DFT results

cubic CaO3Zr | HISS | frequency of the lowest Γ-point optical mode (negative values denote imaginary frequencies): -164.8 cm-1
SiWZr (P-62m, no. 189) | r2SCAN meta-GGA (remark: doubtful) | phonon-limited basal-plane resistivity at 300 K: 249.0 micro-ohm cm | e-ph resistivity at 300 K (I ∥ c): 85.23 micro-ohm cm | λ_ep: 1.155 | average distance an electron travels between collisions at 300 K: 1.249 nm
In2Ga5Sb7 (R3m) | DFT (PBEsol) | mean atomic volume: 30.3 Å³/atom
AsCNbTi (P6_3mc, no. 186) | DFT (PBEsol) | bulk elastic modulus: 205 GPa
BaLaO6RuSr (R3, no. 146), under uniaxial strain of +3% in the [11-20] direction | HSE06 hybrid DFT (remark: not the ground state) | frequency of the lowest Γ-point optical mode (negative values denote imaginary frequencies): 51.68 cm-1
AgInNi2 (P4/mmm, no. 123) | SCAN | average DOS within approximately ±0.2 eV of the Fermi level: 0.295 states/eV per atom
BaRh2GeAs (I4mm), +3% biaxial strain in the (001) plane, other dimensions held | r2SCAN meta-GGA | frequency of the lowest Γ-point optical mode (negative values denote imaginary frequencies): 66.26 cm-1
Ba3Cu2O5 (Immm) | DFT (PBEsol) | θ_D from elastic constants: 355.2 K
Al5Ga3O12 (P1, no. 1) | optB88-vdW | mean atomic volume: 8.9 Å³/atom
HgMg4SeTe4 (Imm2, no. 44) | PET-OMAD-S (machine-learned potential) | mean atomic volume: 32.2 Å³/atom
CSi6Sn (Pm, no. 6) | DFT (PBEsol) | enthalpy of formation: 0.22 eV/atom
NbNiSn (F-43m), at 4.5 GPa | DFT-LDA (remark: without LO-TO splitting) | highest optical phonon frequency at Γ: 240 cm-1
AsIn4N3 (P3m1, no. 156) | r2SCAN meta-GGA | mean atomic volume: 18.3 Å³/atom
Ti4Al (I4/m), on the lattice of Zr4Al | HSE06 hybrid DFT | average DOS within approximately ±0.2 eV of the Fermi level: 0.616 states/eV per atom | spin polarization near the Fermi level: -11.10 % | maximum atom-resolved spin moment: 0.584 μB
sanmartinite (O4WZn), under uniaxial strain of +2.4% in the [001] direction | DFT (PBEsol) (remark: without LO-TO splitting) | highest optical phonon frequency at Γ: 878 cm-1 [observed: unstrained O4WZn (wolframite, P2/c): highest zone-centre phonon = 906.9 cm⁻¹ (highest Raman-active mode (Ag); infrared modes not listed, Raman spectroscopy)]
Ba2F2Se (I4/mmm, no. 139) | DFT-LDA | bulk elastic modulus: 54 GPa
Mg2PbGeN4 (Pmn21) | PET-OMat-S (machine-learned potential) | mean atomic volume: 13.7 Å³/atom
AgScZr2 (P4mm, no. 99) | AM05 | mean atomic volume: 20.9 Å³/atom
Mg2TaN3 (Cmc21) | r2SCAN meta-GGA | mean atomic volume: 13.2 Å³/atom
Zr2N (P42/mnm) | r2SCAN meta-GGA | a-axis length: 5.415 Å | c lattice constant: 3.302 Å | calculated density: 6.738 g/cc | average nearest-neighbor distance: 2.270 Å | average distance from Zr to its 3 nearest neighbors: 2.271 Å
LaTiSi (P4/nmm) | rev-vdW-DF2 (remark: doubtful: it includes the strain energy of another functional's geometry) | enthalpy of formation: -0.57 eV/atom
Cd5MgSSe5 (R3, no. 146) | HSE06 hybrid DFT (remark: without LO-TO splitting) | highest optical phonon frequency at Γ: 279 cm-1
BaGe2Mn2 (I4/mmm, no. 139) | DFT (PBEsol) | computed band gap: 0.00 eV
AgAuBaMg (R3m, no. 160) | r2SCAN meta-GGA | a-axis length: 4.770 Å | c lattice constant: 16.88 Å | calculated density: 6.987 g/cc | average nearest-neighbor distance: 2.940 Å
CuMg2Sn (P4/mmm, no. 123) | DFT (PBEsol) | electron-phonon resistivity at 300 K: 7.7 micro-ohm cm
BaMg4Pb2Si (P4/mmm, no. 123) | DFT (PBEsol) | computed band gap: 0.00 eV
BaSr2CaO4 (P4/mmm) | DFT (PBEsol) | mean atomic volume: 17.2 Å³/atom
SeSnZn (P3m1, no. 156) | HSE06 hybrid DFT | bulk elastic modulus: 51 GPa
At2Cs2Na2O (I4/mmm, no. 139) | DFT (PBEsol) | mean atomic volume: 35.9 Å³/atom
Au2PdZn2 (R-3m, no. 166) | HSE06 hybrid DFT | enthalpy of formation: -0.39 eV/atom
TiMnIrSn (F-43m) | HSE06 hybrid DFT | computed band gap: 1.26 eV
Ca2O4V (I4/mmm, no. 139), at the lattice parameters of Sr2VO4 | SevenNet-l3i5 (machine-learned potential) (remark: without LO-TO splitting) | highest optical phonon frequency at Γ: 558 cm-1